Calculated properties

a freestanding (110)-oriented tetragonal HfO2 (P42/nmc) thin film with a thickness of 4 cation layers (indexed on a 3.6 × 3.6 × 5.2 Å cell, with 2 × (O replaced by 2 F) on each face per 26 Å² cell) was studied in one-shot HSE06 on r²SCAN+rVV10 orbitals and geometries (remark: not checked against measurements), where its parent bulk phase energy with the monoclinic (P21/c) bulk set to zero equals 155.5 meV per cation.
Within HSE06 on r²SCAN+rVV10 geometries, a free-standing (001) slab of polar orthorhombic (Pca21) ZrO2 with 6 cation layers (polar axis c, 1×2 cell, with 1 × (F⁻ added on the positive face and O replaced by F on the negative face) per 53 Å² cell) (remark: not checked against measurements) is found to have a parent bulk phase energy with the monoclinic (P21/c) bulk set to zero of 62.7 meV per cation and a vacuum level difference between the polar faces (positive minus negative) of 0.53 eV.